When the gas-phase reaction MoCl5 + Si(CH3)(OSiH3)3 → Mo(CH3)Cl4 + SiCl(OSiH3)3 (second reactant: a molecular model of a methyl; surface modeled: a low-k organosilicate) is calculated with transition-state theory with Eckart tunneling on r2SCAN-D4//ωB97X-D3(BJ) (remark: not checked against measurements), the log10(k_∞/cm³ molecule⁻¹ s⁻¹) at 100 °C is -39.0, the log10(k_∞/cm³ molecule⁻¹ s⁻¹) at 200 °C is -34.3, the log10(k_∞/cm³ molecule⁻¹ s⁻¹) at 300 °C is -31.3 and the log10(k_∞/cm³ molecule⁻¹ s⁻¹) at 400 °C is -29.1.
We ran transition-state theory with Eckart tunneling on PBE0-D3(BJ)//ωB97X-D3(BJ) on the gas-phase reaction WF6 + SiH(OSiH3)3 → WHF5 + SiF(OSiH3)3 (second reactant: a molecular model of a hydride; surface modeled: silica) (remark: not checked against measurements) and found that its log10(k_∞/cm³ molecule⁻¹ s⁻¹) at 100 °C is -28.1, its log10(k_∞/cm³ molecule⁻¹ s⁻¹) at 200 °C is -25.4, its log10(k_∞/cm³ molecule⁻¹ s⁻¹) at 300 °C is -23.6 and its log10(k_∞/cm³ molecule⁻¹ s⁻¹) at 400 °C is -22.3.
We ran transition-state theory with Eckart tunneling on ωB97M-V//ωB97X-D3(BJ) on the gas-phase reaction MoO2Br2 + SiH3NHSiH3 → MoO(N(SiH3)2)(OH)Br2 (second reactant: a molecular model of an imide bridge; surface modeled: silicon nitride) (remark: not checked against measurements) and found that its log10(k_∞/cm³ molecule⁻¹ s⁻¹) at 100 °C is -30.3, its log10(k_∞/cm³ molecule⁻¹ s⁻¹) at 200 °C is -27.4, its log10(k_∞/cm³ molecule⁻¹ s⁻¹) at 300 °C is -25.4 and its log10(k_∞/cm³ molecule⁻¹ s⁻¹) at 400 °C is -23.9.
We ran transition-state theory with Eckart tunneling on PW6B95-D3(BJ)//ωB97X-D3(BJ) on the formation of RuH(CH3)(CO)3 from Ru(CO)3 and CH4 by gas-phase oxidative addition (remark: the same calculation in ωB97M-V missed its lab check on rates; part of the path wasn't followed, so the barrier may be higher; overstated, as the saddle lies below the reactants; may be far slower at low pressure) and found that its log10(k_∞/cm³ molecule⁻¹ s⁻¹) at 100 °C is -14.3, its log10(k_∞/cm³ molecule⁻¹ s⁻¹) at 200 °C is -14.1, its log10(k_∞/cm³ molecule⁻¹ s⁻¹) at 300 °C is -13.9 and its log10(k_∞/cm³ molecule⁻¹ s⁻¹) at 400 °C is -13.7.
We ran transition-state theory with Eckart tunneling on PBE0-D3(BJ)//ωB97X-D3(BJ) on the gas-phase reaction WCl5 + Si(CH3)(OSiH3)3 → W(CH3)Cl4 + SiCl(OSiH3)3 (second reactant: a molecular model of a methyl; surface modeled: a low-k organosilicate) (remark: not checked against measurements; strong spin-orbit coupling is left out) and found that its log10(k_∞/cm³ molecule⁻¹ s⁻¹) at 100 °C is -36.8, its log10(k_∞/cm³ molecule⁻¹ s⁻¹) at 200 °C is -32.5, its log10(k_∞/cm³ molecule⁻¹ s⁻¹) at 300 °C is -29.6 and its log10(k_∞/cm³ molecule⁻¹ s⁻¹) at 400 °C is -27.6.
We ran transition-state theory with Eckart tunneling on r2SCAN-D4//ωB97X-D3(BJ) on the gas-phase reaction C6H5NH2 + Si(CH3)(OSiH3)3 → CH4 + Si(OSiH3)3(NHC6H5) (second reactant: a molecular model of a methyl; surface modeled: a low-k organosilicate) (remark: not checked against measurements) and found that its log10(k_∞/cm³ molecule⁻¹ s⁻¹) at 100 °C is -43.2, its log10(k_∞/cm³ molecule⁻¹ s⁻¹) at 200 °C is -37.8, its log10(k_∞/cm³ molecule⁻¹ s⁻¹) at 300 °C is -34.1 and its log10(k_∞/cm³ molecule⁻¹ s⁻¹) at 400 °C is -31.5.
We ran transition-state theory with Eckart tunneling on r2SCAN-D4//ωB97X-D3(BJ) on the gas-phase abstraction Rh(cod)Cp + OH → Rh(cyclo[CH2CH2CHCHCH2CHCHCH])Cp + H2O (cod: 1,5-cyclooctadiene) (remark: not checked against measurements) and found that its log10(k_∞/cm³ molecule⁻¹ s⁻¹) at 100 °C is -10.8, its log10(k_∞/cm³ molecule⁻¹ s⁻¹) at 200 °C is -11.3, its log10(k_∞/cm³ molecule⁻¹ s⁻¹) at 300 °C is -11.5 and its log10(k_∞/cm³ molecule⁻¹ s⁻¹) at 400 °C is -11.7.
We ran transition-state theory with Eckart tunneling on PW6B95-D3(BJ)//ωB97X-D3(BJ) on the gas-phase protolysis SiH3N(CH3)2 + HCOOH → SiH2(N(CH3)2)(OCHO) + H2 (remark: the same calculation in ωB97M-V missed its lab check on rates) and found that its log10(k_∞/cm³ molecule⁻¹ s⁻¹) at 100 °C is -26.6, its log10(k_∞/cm³ molecule⁻¹ s⁻¹) at 200 °C is -24.2, its log10(k_∞/cm³ molecule⁻¹ s⁻¹) at 300 °C is -22.6 and its log10(k_∞/cm³ molecule⁻¹ s⁻¹) at 400 °C is -21.5.
We ran transition-state theory with Eckart tunneling on ωB97M-V//ωB97X-D3(BJ) on the gas-phase reaction Zn(C2H5)2 + HI → Zn(C2H5)I + C2H6 (remark: this method missed its lab check on rates) and found that its log10(k_∞/cm³ molecule⁻¹ s⁻¹) at 100 °C is -16.7, its log10(k_∞/cm³ molecule⁻¹ s⁻¹) at 200 °C is -16.0, its log10(k_∞/cm³ molecule⁻¹ s⁻¹) at 300 °C is -15.5 and its log10(k_∞/cm³ molecule⁻¹ s⁻¹) at 400 °C is -15.2.
When the gas-phase ligand exchange TiF4 + AlH3 → TiHF3 + AlH2F is calculated with transition-state theory with Eckart tunneling on r2SCAN-D4//ωB97X-D3(BJ) (remark: not checked against measurements; in ωB97M-V at 300 °C it's limited by collisions, so only an upper bound; overstated, as the saddle lies below the reactants), the log10(k_∞/cm³ molecule⁻¹ s⁻¹) at 100 °C is -11.0, the log10(k_∞/cm³ molecule⁻¹ s⁻¹) at 200 °C is -10.3, the log10(k_∞/cm³ molecule⁻¹ s⁻¹) at 300 °C is -9.9 and the log10(k_∞/cm³ molecule⁻¹ s⁻¹) at 400 °C is -9.7.
We ran transition-state theory with Eckart tunneling on PBE0-D3(BJ)//ωB97X-D3(BJ) on the gas-phase silylation Ir(Me-amd)(CO)2 + SiH4 → Ir(SiH3)(CO)2 + HMe-amd (HMe-amd: N,N'-dimethylacetamidine, Me-amd: N,N'-dimethylacetamidinate) (remark: not checked against measurements) and found that its log10(k_∞/cm³ molecule⁻¹ s⁻¹) at 100 °C is -22.4, its log10(k_∞/cm³ molecule⁻¹ s⁻¹) at 200 °C is -19.4, its log10(k_∞/cm³ molecule⁻¹ s⁻¹) at 300 °C is -18.1 and its log10(k_∞/cm³ molecule⁻¹ s⁻¹) at 400 °C is -17.4.
We ran transition-state theory with Eckart tunneling on r2SCAN-D4//ωB97X-D3(BJ) on the gas-phase protolysis Zn(CH3)2 + CH3OH → Zn(CH3O)(CH3) + CH4 (remark: the same calculation in ωB97M-V missed its lab check on rates) and found that its log10(k_∞/cm³ molecule⁻¹ s⁻¹) at 100 °C is -19.7, its log10(k_∞/cm³ molecule⁻¹ s⁻¹) at 200 °C is -18.4, its log10(k_∞/cm³ molecule⁻¹ s⁻¹) at 300 °C is -17.4 and its log10(k_∞/cm³ molecule⁻¹ s⁻¹) at 400 °C is -16.7.
When the gas-phase reaction between MoOF4 and NH3 yielding the addition product Mo(NH2)(OH)F4 is calculated with transition-state theory with Eckart tunneling on r2SCAN-D4//ωB97X-D3(BJ) (ωB97X-V for some structures) (remark: not checked against measurements; may be far slower at low pressure), the log10(k_∞/cm³ molecule⁻¹ s⁻¹) at 100 °C is -30.5, the log10(k_∞/cm³ molecule⁻¹ s⁻¹) at 200 °C is -26.9, the log10(k_∞/cm³ molecule⁻¹ s⁻¹) at 300 °C is -24.5 and the log10(k_∞/cm³ molecule⁻¹ s⁻¹) at 400 °C is -22.7.
We ran transition-state theory with Eckart tunneling on PW6B95-D3(BJ)//ωB97X-D3(BJ) on the gas-phase reaction WCl6 + N2H4 → W(NH2NH)Cl5 + HCl (remark: the same calculation in ωB97M-V missed its lab check on rates) and found that its log10(k_∞/cm³ molecule⁻¹ s⁻¹) at 100 °C is -21.0, its log10(k_∞/cm³ molecule⁻¹ s⁻¹) at 200 °C is -19.5, its log10(k_∞/cm³ molecule⁻¹ s⁻¹) at 300 °C is -18.4 and its log10(k_∞/cm³ molecule⁻¹ s⁻¹) at 400 °C is -17.7.
When the gas-phase reaction AlF3 + HCOOH → Al(HCOO)F2 + HF is calculated with transition-state theory with Eckart tunneling on PW6B95-D3(BJ)//ωB97X-D3(BJ) (remark: the same calculation in ωB97M-V missed its lab check on rates; overstated, as the saddle lies below the reactants; the pair may be trapped as a complex), the log10(k_∞/cm³ molecule⁻¹ s⁻¹) at 100 °C is -9.4, the log10(k_∞/cm³ molecule⁻¹ s⁻¹) at 200 °C is -9.6, the log10(k_∞/cm³ molecule⁻¹ s⁻¹) at 300 °C is -10.1 and the log10(k_∞/cm³ molecule⁻¹ s⁻¹) at 400 °C is -10.5.
We ran transition-state theory with Eckart tunneling on r2SCAN-D4//ωB97X-D3(BJ) on the gas-phase reaction HfI4 + SiF(OSiH3)3 → HfFI3 + SiI(OSiH3)3 (second reactant: a molecular model of a fluoride; surface modeled: silica) (remark: not checked against measurements; another of the model's groups binds in the highest saddle, which may lie too low) and found that its log10(k_∞/cm³ molecule⁻¹ s⁻¹) at 100 °C is -26.1, its log10(k_∞/cm³ molecule⁻¹ s⁻¹) at 200 °C is -24.1, its log10(k_∞/cm³ molecule⁻¹ s⁻¹) at 300 °C is -22.7 and its log10(k_∞/cm³ molecule⁻¹ s⁻¹) at 400 °C is -21.7.
When the homogeneous gas-phase silylation step Ta(CH3)3Cl2 + Si2H6 → Ta(SiH3)(CH3)3Cl + SiH3Cl is calculated with transition-state theory with Eckart tunneling on PBE0-D3(BJ)//ωB97X-D3(BJ) (remark: not checked against measurements), the log10(k_∞/cm³ molecule⁻¹ s⁻¹) at 100 °C is -39.3, the log10(k_∞/cm³ molecule⁻¹ s⁻¹) at 200 °C is -34.3, the log10(k_∞/cm³ molecule⁻¹ s⁻¹) at 300 °C is -31.0 and the log10(k_∞/cm³ molecule⁻¹ s⁻¹) at 400 °C is -28.6.
We ran transition-state theory with Eckart tunneling on PBE0-D3(BJ)//ωB97X-D3(BJ) on the gas-phase reaction Zn(C2H5)2 + HCl → Zn(C2H5)Cl + C2H6 (remark: the same calculation in ωB97M-V missed its lab check on rates) and found that its log10(k_∞/cm³ molecule⁻¹ s⁻¹) at 100 °C is -14.5, its log10(k_∞/cm³ molecule⁻¹ s⁻¹) at 200 °C is -14.3, its log10(k_∞/cm³ molecule⁻¹ s⁻¹) at 300 °C is -14.0 and its log10(k_∞/cm³ molecule⁻¹ s⁻¹) at 400 °C is -13.9.
When the gas-phase abstraction Ru(cymene)(tmm) + H → Ru(cyclo[C(C(CH3)2)CHCHC(CH3)CHCH])(tmm) + H2 (cymene: p-cymene, tmm: trimethylenemethane) is calculated with transition-state theory with Eckart tunneling on PW6B95-D3(BJ)//ωB97X-D3(BJ) (remark: not checked against measurements), the log10(k_∞/cm³ molecule⁻¹ s⁻¹) at 100 °C is -11.8, the log10(k_∞/cm³ molecule⁻¹ s⁻¹) at 200 °C is -11.6, the log10(k_∞/cm³ molecule⁻¹ s⁻¹) at 300 °C is -11.4 and the log10(k_∞/cm³ molecule⁻¹ s⁻¹) at 400 °C is -11.2.
We ran transition-state theory with Eckart tunneling on ωB97M-V//ωB97X-D3(BJ) on the vapor-phase conversion of ScBr3 and SiH3 into ScBr2 and SiH3Br by an abstraction mechanism (remark: not checked against measurements; in ωB97M-V at 300 °C it's limited by the products' separation, so only an upper bound; overstated, as the saddle lies below the reactants) and found that its log10(k_∞/cm³ molecule⁻¹ s⁻¹) at 100 °C is -12.3, its log10(k_∞/cm³ molecule⁻¹ s⁻¹) at 200 °C is -11.7, its log10(k_∞/cm³ molecule⁻¹ s⁻¹) at 300 °C is -11.4 and its log10(k_∞/cm³ molecule⁻¹ s⁻¹) at 400 °C is -11.3.
When the bimolecular gas-phase exchange WF6 + SiH(CH3)3 → WHF5 + SiF(CH3)3 is calculated with transition-state theory with Eckart tunneling on PBE0-D3(BJ)//ωB97X-D3(BJ) (remark: not checked against measurements; part of the path wasn't followed, so the barrier may be higher), the log10(k_∞/cm³ molecule⁻¹ s⁻¹) at 100 °C is -25.6, the log10(k_∞/cm³ molecule⁻¹ s⁻¹) at 200 °C is -23.2, the log10(k_∞/cm³ molecule⁻¹ s⁻¹) at 300 °C is -21.7 and the log10(k_∞/cm³ molecule⁻¹ s⁻¹) at 400 °C is -20.5.
We ran transition-state theory with Eckart tunneling on ωB97M-V//ωB97X-D3(BJ) on the bimolecular gas-phase exchange Rh(CH2CHCH2)3 + SiH2I2 → Rh(CH2CHCH2)2I + SiH2ICH2CHCH2 (remark: not checked against measurements) and found that its log10(k_∞/cm³ molecule⁻¹ s⁻¹) at 100 °C is -19.2, its log10(k_∞/cm³ molecule⁻¹ s⁻¹) at 200 °C is -18.6, its log10(k_∞/cm³ molecule⁻¹ s⁻¹) at 300 °C is -18.1 and its log10(k_∞/cm³ molecule⁻¹ s⁻¹) at 400 °C is -17.8.
We ran transition-state theory with Eckart tunneling on r2SCAN-D4//ωB97X-D3(BJ) on the gas-phase oxidative addition Ru(tmm)(CO)2 + SiH2Cl2 → Ru(SiH2Cl)(tmm)Cl(CO)2 (tmm: trimethylenemethane) (remark: the same calculation in ωB97M-V missed its lab check on rates; overstated, as the saddle lies below the reactants; may be far slower at low pressure; the pair may be trapped as a complex) and found that its log10(k_∞/cm³ molecule⁻¹ s⁻¹) at 100 °C is -14.3, its log10(k_∞/cm³ molecule⁻¹ s⁻¹) at 200 °C is -14.6, its log10(k_∞/cm³ molecule⁻¹ s⁻¹) at 300 °C is -14.8 and its log10(k_∞/cm³ molecule⁻¹ s⁻¹) at 400 °C is -14.9.
When the gas-phase protolysis Mo(CH2CHCH2)Cp(CO)2 + HCOOH → Mo(HCOO)Cp(CO)2 + CH3CHCH2 is calculated with transition-state theory with Eckart tunneling on PW6B95-D3(BJ)//ωB97X-D3(BJ) (remark: the same calculation in ωB97M-V missed its lab check on rates; a lower saddle may exist), the log10(k_∞/cm³ molecule⁻¹ s⁻¹) at 100 °C is -31.2, the log10(k_∞/cm³ molecule⁻¹ s⁻¹) at 200 °C is -27.7, the log10(k_∞/cm³ molecule⁻¹ s⁻¹) at 300 °C is -25.3 and the log10(k_∞/cm³ molecule⁻¹ s⁻¹) at 400 °C is -23.6.